Q: What does r2SCAN give for YZn3 (space group Pnma)?
A: The bulk modulus is 81 GPa.

Task: estimate the r2SCAN result for M-type TbTaO4.
Answer: density 9.04 g/cm³ and energy above competing phases 5 meV/atom

Q: What does r2SCAN give for La3Mg5 (space group Cmmm)?
A: The net moment is 0.00 μB/atom.

Task: estimate the r2SCAN+rVV10 result for the RaY2O2(105) surface (space group I4/mmm) (remark: perhaps lowered by a distortion).
Answer: surface energy 0.65 J/m2

Task: estimate the r2SCAN+rVV10 result for Ag3ZnAl2 (space group Pmmn).
Answer: bulk modulus 110 GPa

Task: estimate the derived from HSE06, and from the study of self-trapping (r2SCAN, with the carrier's self-interaction removed), with any spin-orbit correction result for clinopyroxene MgGeO3 (space group C2/c).
Answer: calculated band gap, with any spin-orbit shift, less the depth of the self-trapped hole's level 2.59 eV

Task: estimate the HSE06 result for Mg3WN4 (space group Pmn2_1).
Answer: calculated least direct gap 4.98 eV and calculated band gap with spin-orbit coupling 4.81 eV

Q: What does r2SCAN give for MgNi3P2 (space group C2/m)?
A: The shear modulus is 65 GPa and the Young's modulus is 171 GPa.

Q: What does rev-vdW-DF2 give for Bi4Sb2Se3 (space group P-3m1)?
A: The net moment is 0.00 μB/atom.

Q: What does r2SCAN+rVV10 give for RuIn3 (space group P42/mnm)?
A: The bulk modulus is 99 GPa.

Task: estimate the py-sc-fermi, on r2SCAN's energies with HSE06's band edges result for LuTa3O9 (space group P2_1/m) (remark: or more).
Answer: Fermi level at 700 K, above the valence-band top 2.28 eV

Task: estimate the r2SCAN+rVV10 result for the BiInO4(110) surface (space group P2/c).
Answer: surface energy 1.17 J/m2